Simulation summary

Ruddlesden-Popper-type Ca4Ti3O10, (001) film at +2% biaxial strain, space group Pc, the ideal Ruddlesden-Popper cell's axes a ≤ b, single domain at 0 K and fixed strain
functional: LDA
remark: the same calculation in r2SCAN+rVV10 missed its lab check; the Ruddlesden-Popper cell can't hold tilts that may lower it; the cell is polar, so this may be a frozen ferroelectric's response
directionally averaged static relative permittivity εr: 71.6
static k value in the film thickness direction: 28.7
a-axis static dielectric constant: 93.1
static permittivity in the b direction: 93.1
zero-frequency relative permittivity for E ∥ c: 28.7

hydroxylated α-cristobalite SiO2(101) with 4.9 single silanols per nm², reaction O-SbI2* + H2O → O-SbI(OH)* + HI (co-reactant's ligand exchange; following O-H* + SbI3 → O-SbI2* + HI; the grafted Sb is bonded to one O of the surface), 1.63 nm² supercell
functional: transition-state theory on RPBE//r²SCAN+rVV10
remark: r2SCAN+rVV10 missed its lab check on barriers; a lower path may exist
log10 of the number of barrier crossings per second per free site from the gas at 1 Torr, 100 °C: -7.0
log10 of the number of barrier crossings per second per free site from the gas at 1 Torr, 200 °C: -5.3
log10 of the number of barrier crossings per second per free site from the gas at 1 Torr, 300 °C: -4.2
log10 of the number of barrier crossings per second per free site from the gas at 1 Torr, 400 °C: -3.4
log10(k/s⁻¹) from the adsorbed state at 100 °C: -0.4
log10(k/s⁻¹) from the adsorbed state at 200 °C: 2.1

ordered Hf0.5Zr0.5O2 (space group No. 7), pair made of a F-for-O substitution and a C-for-O substitution, polar orthorhombic phase, Hf and Zr in alternate (001) planes, charge 0, spin 1/2, on the O site with 1 Hf and 2 Zr at a mean 2.11 Å and the O site with 2 Hf and 2 Zr at a mean 2.19 Å, about C1 symmetry, nucleus: Zr with 6 O at 2.04 to 2.32 Å and 1 C at 2.22 Å, 2.22 Å from the atom with the most spin
functional: HSE06
remark: this charge is never the stable one; the isotropic part lacks core polarization
⁹¹Zr dipolar hyperfine term T (A∥ = a_iso + 2T): -7.84 MHz

coordination of the C6H5O7³⁻ ligand to [Ba(H2O)9]²⁺ that forms [Ba(C6H5O7)(H2O)5]⁻ and liberates 4 H2O under aqueous conditions, ligand, in any protonation state: citrate
functional: ωB97M-V/SMD//B3LYP-D4 with no outer waters
remark: this method missed its lab check; the method's mean absolute error on like measurements is 9.3 log units
log10 of the stability constant at 25 °C: 12.3

the reaction Ru(PhEt)(chd)* → Ru(PhEt)* + chd* on Ru(10-15) precovered with 11.8 H per nm², 1.69 nm² cell, PhEt: ethylbenzene, chd: 1,3-cyclohexadiene
functional: harmonic transition-state theory on r²SCAN+rVV10//rev-vdW-DF2
remark: the same calculation in rev-vdW-DF2 missed its lab check on clean surfaces' barriers; an adsorbate's ring lies on the surface, and has nearly left its metal; the barrier may be far too high, as the top wasn't joined to the reactant; no saddle, as the path falls straight to the products; may be too fast, as any rise to the separated fragments isn't counted
log10(kf/s⁻¹) at 200 °C: 3.6
log10(kf/s⁻¹) at 300 °C: 5.3
log10(kf/s⁻¹) at 400 °C: 6.6

2H-CdSe (P6₃mc) doped with Cl at 6.25% of the Se sites (1.1×10²¹ Cl per cm³), periodic neutral dopants, pristine r2SCAN+rVV10 cell
functional: r2SCAN
remark: not checked against measurements
spin–orbit coupling (SOC) contribution to the Fermi level position above the conduction band bottom for rigid-band filling of the pure host to the same electron density: 0.001 eV

a-InGaZnO4 obtained at a quenching rate of 3 K ps⁻¹, O atom (neighbours Zn at 1.86 Å (which has 4 O), Ga at 1.88 Å (4 O), Ga at 2.00 Å (5 O); 3.58 Å from the defect) at an O vacancy with one H 2.3 Å away (charge -1; as H on metal; the missing O was bonded to 2 In and 1 Ga; the metals nearest to the vacant site are Ga at 1.4 Å, In at 1.8 Å, In at 2.2 Å, Ga at 3.3 Å and Zn at 3.5 Å)
functional: HSE06 on r²SCAN geometries
remark: such values missed their lab check; a learned potential made the glass; metals trap two of the electrons, and in HSE06 such forms are almost never as stable as charge +1
C_Q(¹⁷O): 3.25 MHz
η (EFG): 0.28

H interstitial near the o-HfO2(100)/a-SiO2 interface, d = 0.7 Å from interface 1 into a-SiO2, bonding: 1 O (q = +1), 1 Si (q = -1)
functional: HSE06
remark: one site in one model; a metastable level; this method missed its lab check
trap energy above the o-HfO2 valence band maximum, 0/-1 transition: 0.95 eV
(0/-1) transition level below the conduction band minimum of orthorhombic HfO2: 5.08 eV
(0/-1) charge transition level above the VBM of amorphous SiO2: 1.50 eV
conduction band minimum of amorphous SiO2 minus the (0/-1) charge transition level: 5.98 eV

a-Ga-Zn-O (cation ratio Ga:Zn = 1:5), Zn atom (with a share of the trapped electrons; neighbours O at 1.99, 2.15 and 2.16 Å; nearest metal Zn at 2.76 Å; 1.79 Å from the defect) at an O vacancy (charge 0; the missing O was bonded to 4 Zn; nearest metals Zn at 1.5 Å, Zn at 1.8 Å, Zn at 1.9 Å, Zn at 2.5 Å and Zn at 3.3 Å)
functional: r2SCAN
remark: not checked against measurements; a learned potential made the glass; with the core hole its sign may differ
Zn 1s binding energy shift in the initial-state approximation, relative to the Zn mean in the pristine film: 1.17 eV
initial-state zinc 1s core-electron binding energy minus that of the same atom without the defect: 1.23 eV

ZrSiO4 (space group No. 141), pair made of an O vacancy defect and a F-for-O substitution, charge 0, spin 1/2, about Cs symmetry, nucleus: O with 1 Si at 1.63 Å and 2 Zr at 2.14 to 2.29 Å, 5.11 Å from the atom with the most spin
functional: PBEsol on HSE06 geometries
remark: this charge is never the stable one
a_iso(¹⁷O): -10.4 MHz
¹⁷O anisotropic HFCC A_aniso (A∥ = A_iso + 2A_aniso): -1.15 MHz
¹⁷O quadrupole coupling constant: -2.58 MHz
spin density integrated over the atom's Voronoi cell: 0.009 electrons

monoclinic ZrO2 (space group P21/c), Fe on Zr's site, net spin 4 μB at charge 0 and 5 μB at charge -1
functional: r2SCAN
remark: the spin is unsure; the host also self-traps holes; from an extrapolated curve; such barriers missed their lab check, and real ones can be far lower
classical barrier for hole capture at charge state -1 (configuration-coordinate diagram): 0.01 eV
Marcus-theory energy barrier to hole capture, initial charge -1: 0.03 eV

AlMo3 (space group No. 223), Au-for-Mo substitution
functional: RPBE on r²SCAN geometries
remark: not checked against measurements
dissolution energy of Au with elemental bulk Au and Mo as reference states: 1.73 eV